DFT results

compound & case & functional & A(¹³C) principal value (smallest in magnitude) [MHz] & middle principal component of the carbon-13 HFC tensor (ordered by magnitude) [MHz] & largest-magnitude principal component of the carbon-13 HFC tensor [MHz] & core polarisation term of the ¹³C isotropic HFCC [MHz] \\
\hline
4H-silicon carbide & Cr_{Si} defect, 4H polytype, charge -1, spin 3/2, on the quasi-cubic site of Si, about Cs symmetry, nucleus: C with 3 Si at 1.83 to 1.86 Å and 1 Cr at 2.00 Å, 2.0 Å from the atom with the most spin, mean of 2 alike & HSE06 hybrid DFT & -12.2 & -14.5 & -17.0 & 2.43 \\